Calculated properties

[MS2] MgCd2S2Te [P3m1], at 1.5 GPa: computed energy band gap = 0.5 eV